DFT results

Within GGA-PBEsol, HgZnSe₂ (space group Pmc2₁) (remark: without LO-TO splitting) is found to have a highest zone-center phonon frequency of 217 cm-1.
TaMn (space group Pm-3m) was studied in HSE (remark: without LO-TO splitting), where its highest zone-center phonon frequency equals 243 cm-1.